First-principles data

compound & space group & case & theory & remark & result \\
\hline
amorphous Ga-Zn oxide (Ga:Zn = 1:2) & - & O atom (bonded to 4 Zn; 3.52 Å from the defect) at interstitial H (charge -1; as H on metal; nearest metals Zn at 1.7 Å, Ga at 1.7 Å, Zn at 2.7 Å, Zn at 3.0 Å and Zn at 3.1 Å) & HSE06 on r²SCAN geometries & such values missed their lab check; a learned potential made the glass; usually not the lowest form at this charge & nuclear quadrupole coupling constant C_Q of ¹⁷O -1.94 MHz \\
beta-Ga2O3 & C2/m & Ca on Ga's site next to Zn on Ga's site, charge -1, spin 1/2, on the Ga site with 4 O at a mean 1.84 Å and the Ga site with 6 O at a mean 2.00 Å, about C1 symmetry, nucleus: Ga with 4 O at 1.81 to 1.86 Å, 1.86 Å from the atom with the most spin & PBEsol on HSE06 geometries & - & ⁶⁹Ga nuclear quadrupole coupling eQV_zz/h 24.3 MHz; net spin within the atom's Voronoi cell -0.003 electrons \\
Ge(100)-(2×1):Br with one Br per dimer atom & - & etch step (*Ge)2(*GeBr)GeBr + HF(g) → (*Ge)2(*GeBr)GeF + HBr(g) (HF replacing Br), simulation cell of 1.28 nm² & r²SCAN+rVV10 & - & Ge-F distance at the transition state (a bond that the reaction forms) 1.96 Å; Br-H distance at the transition state (a bond that the reaction forms) 1.55 Å; fluorine–hydrogen separation in the transition state for the bond that breaks 1.35 angstrom; germanium–bromine separation in the transition state for the bond that breaks 2.84 angstrom; lower bound for the imaginary wavenumber at the transition state 395 cm-1 \\
5-atom tin cluster supported on monolayer SnS2 in the 1T phase & - & no reaction with the surface & r²SCAN+rVV10 & this method missed its lab check & energy difference between heaped or upright and flat-lying structures (former minus latter) 0.08 eV \\
amorphous gallium zinc oxide with an atomic Ga:Zn ratio of 1:1 & - & Ga atom (with a share of the trapped electrons; neighbours O at 1.82, 1.90 and 2.00 Å; nearest metal Zn at 2.39 Å; 1.39 Å from the defect) at an O vacancy (charge 0; the missing O was bonded to 2 Ga and 1 Zn; nearest metals Ga at 1.4 Å, Zn at 1.8 Å, Ga at 2.0 Å, Zn at 3.1 Å and Zn at 3.2 Å) & r2SCAN meta-GGA & a learned potential made the glass & gain ΔNs in sphere-integrated s-state occupation, referenced to the same atom in the defect-free system 0.12 \\
GaAl3P4 & P-43m & Pd on Ga's site, an ordered alloy & r²SCAN with HSE06 band edges & such peaks were too low in GaN & PL peak position for radiative electron capture by the 0 charge state 0.98 eV \\
ZrSiO4 & I41/amd & Y on Zr's site next to interstitial H, charge 0, C1 symmetry, local vibrational mode: the 2nd highest of 4, a bend or wag of H across its bond to O & PBEsol at r²SCAN's lattice & the structure may be metastable in r2SCAN & mode frequency (harmonic) 1227 cm-1 \\
Ni diffusion along the Σ5 (310)[001] symmetric tilt grain boundary in fcc Rh & - & - & DFT (PBEsol) & the same calculation in r2SCAN missed its lab check & E_segr vs the solute in its ground-state site in bulk Rh (<0 = bound) -0.22 eV \\